Simulation summary

r²SCAN gives LiLa2YTa2O8F4 (space group P-1) a bulk modulus of 116 GPa.
r²SCAN gives LaIr2InN (space group Cmcm) a bulk modulus of 140 GPa.
r²SCAN predicts that Ru2ZnAl2 (space group I4mm) has a bulk modulus of 185 GPa.
r²SCAN predicts that Cs3PS4 (space group Pnma) has a bulk modulus of 17 GPa.
r²SCAN predicts that WTcIr2 (space group Cmcm) has a bulk modulus of 365 GPa.
LDA gives V3WRe5Al (space group I4/mmm) a bulk modulus of 317 GPa.
r2SCAN+D4 gives GaAl2Te3 (space group Cmc21) a bulk modulus of 20 GPa.
r²SCAN gives K2LaSb3O10 (space group Pnn2) a bulk modulus of 107 GPa.
r²SCAN gives FeSi64 (space group P-43m) a bulk modulus of 98 GPa.
r²SCAN gives BaScHf2N4 (space group R-3m) a bulk modulus of 182 GPa.
r²SCAN predicts that Tl2UO4 (space group Cmce) has a bulk modulus of 30 GPa.
r²SCAN gives Ca4Si3B21 (space group Cmmm) a bulk modulus of 130 GPa.